Computed values

Cs2KRhCl6 (space group Fm-3m) / HSE06 / formation energy: -1.7 eV per atom
YWN3 (space group Ama2) / r2SCAN+SOC (remark: doubtful: it includes the strain energy of another functional's geometry) / formation energy: -1.2 eV per atom
HfNb2VN4 (space group P3m1) / PET-OMat-S (machine-learned potential) / formation energy: -1.2 eV per atom
CsMgBr3 (space group P63/mmc) / MS-PBEl / formation energy: -1.7 eV per atom
MgCd3Zn2Te2S4 (space group Cm) / LDA (remark: doubtful: it includes the strain energy of another functional's geometry) / formation energy: -0.7 eV per atom
HfTi3Cr2Ir2 (space group I4mm) / MACE-MPA-0 (machine-learned potential) / formation energy: -0.5 eV per atom
RbKAuAs (space group Ama2) / r2SCAN (remark: doubtful: it includes the strain energy of another functional's geometry) / formation energy: -0.6 eV per atom
Mg5ZrTa3 (space group Imm2) / r2SCAN / formation energy: 0.1 eV per atom
Ti4VGa5 (space group P4/mmm) / LDA (remark: doubtful: it includes the strain energy of another functional's geometry) / formation energy: -0.5 eV per atom
CaAg2S2 (space group P-3m1) / TM (remark: doubtful: it includes the strain energy of another functional's geometry) / formation energy: -0.9 eV per atom
RbMnVCl6 (space group P312) / PBEsol / formation energy: -1.4 eV per atom
ZnWSe4 (space group Pnc2) / MS-PBEl (remark: doubtful: it includes the strain energy of another functional's geometry) / formation energy: -0.1 eV per atom
Hg2ZnSTe2 (space group P3m1) / PET-MAD-S 1.6 (machine-learned potential) / formation energy: -0.4 eV per atom
Cs2UI5Br (space group I4mm) / rMS-RPBEl (remark: doubtful: it includes the strain energy of another functional's geometry) / formation energy: -1.2 eV per atom
Ga3AlP3Sb (space group R3m) / r2SCAN+D4 (remark: doubtful: it includes the strain energy of another functional's geometry) / formation energy: -0.4 eV per atom
barium azide (space group P21/m) / r2SCAN / formation energy: -0.2 eV per atom [observed: formation enthalpy = -5.3 kcal/mol]